Simulation summary

Formula & Symmetry & Functional & Average DOS within approximately ±0.2 eV of the Fermi level [states/eV per atom] \\
\hline
YPd4Cu2Si & R-3m & v2-sregTM & 0.470 \\